r²SCAN run on TaTe2Br6 [C2/m, monoclinic] finished: crystal density = 4.23 g/cm3, decomposition energy (negative if stable) = 7 meV per atom, energy of cohesion = 3.05 eV atom⁻¹
r2SCAN+rVV10 run on TiMnAs [P-62m] finished: formation enthalpy = -0.77 eV atom⁻¹